Computed values

Compound & Space group & System & Method & Remark & Principal titanium-47 hyperfine parameter closest to zero [MHz] & Principal titanium-47 hyperfine parameter of intermediate magnitude [MHz] & Principal value of A(⁴⁷Ti) with the largest magnitude [MHz] & Core spin-polarisation contribution to the ⁴⁷Ti Fermi contact term [MHz] \\
\hline
tetragonal SrTiO3 & I4/mcm & vanadium (V, which isn't a vacancy) on Ti's site, charge 0, spin 1/2, about C1 symmetry, nucleus: Ti with 6 O at 1.87 to 2.05 Å, 3.87 Å from the atom with the most spin, mean of 2 alike & HSE06 hybrid DFT & hardly checked against measurements for such a metal; some of the distortion may be the host's own & 0.93 & 1.00 & 1.29 & 0.35 \\
m-hafnium oxide & - & nearest-neighbor Zr_Hf–Ti_Hf pair, charge +1, spin 1/2, about C1 symmetry, nucleus: Ti with 7 O at 1.88 to 2.24 Å, part of the defect, 2.06 Å from the atom with the most spin & HSE06 hybrid DFT & transition-metal guests' couplings missed their lab check; much of the isotropic part may be the PAW potential's error; the orbital term is left out, and may be large & 2.72 & 3.48 & 3.67 & -1.89 \\